Calculated properties

At the r2SCAN on HSE06 geometries level, an Al-on-Hf substitution adjacent to a Ta-on-Hf substitution in monoclinic HfO2 (#14) (charge +1, spin 1/2, about C1 symmetry, nucleus: Ta with 7 O at 1.95 to 2.24 Å, part of the defect, 4.04 Å from the atom with the most spin) (remark: transition-metal guests' couplings missed their lab check; a lower, rearranged state exists; the isotropic part lacks core polarization; in a test radical the isotropic part was over 25% off the all-electron value) shows an anisotropic hf constant b(¹⁸¹Ta) (defined by A∥ = a + 2b) of 0.27 MHz.